Simulation summary

- tantalum monoboride in Cmcm, vanadium substituting for Ta, sublattice concentration 1/14: r2SCAN meta-GGA substitution energy 0.26 eV
- TiPt9Pd2 in P4/mmm, point defect In_Pd, sublattice concentration 1/4: PET-MAD-S 1.6 (machine-learned potential) substitution energy -1.57 eV
- antiferrodistortive strontium titanium trioxide, point defect Pb_Sr, sublattice concentration 1/8: HSE06 hybrid DFT (remark: doubtful: it includes the strain energy of another functional's geometry) substitution energy 4.71 eV
- RaSrNiWO6 in F-43m, N substituting for O, 1 in 24: r2SCAN meta-GGA (remark: not the ground state) substitution energy 4.82 eV
- spinel nickel orthogermanate, point defect Rh_Ni, sublattice concentration 1/8: GAM (remark: doubtful: it includes the strain energy of another functional's geometry) substitution energy 1.51 eV
- Ge2ZrTiO6 in R3m, point defect Li_Ge (site 2 of 2), sublattice concentration 1/6: r2SCAN meta-GGA substitution energy -0.58 eV
- BaTa4O6 in P4/mmm, point defect K_Ba, sublattice concentration 1/4: r2SCAN meta-GGA substitution energy 1.44 eV
- zinc metasilicate in Ibam, point defect Sb_Si, sublattice concentration 1/8: mBEEF (remark: doubtful: it includes the strain energy of another functional's geometry) substitution energy 6.21 eV
- TiSi2-type RuAl2, point defect Br_Ru, sublattice concentration 1/8: rSCAN (remark: doubtful: it includes the strain energy of another functional's geometry) substitution energy 6.75 eV
- Ca3MnN3 in Cmcm, point defect C_N (5-fold site), sublattice concentration 1/12: r2SCAN meta-GGA substitution energy 2.21 eV
- Cu4BiP10 in R3m, point defect Sn_Bi, sublattice concentration 1/4: r2SCAN+SOC (remark: doubtful: it includes the strain energy of another functional's geometry) substitution energy -0.69 eV
- tetra-auricupride (AuCu), point defect Lu_Au, sublattice concentration 1/16: HSE06 hybrid DFT substitution energy -0.94 eV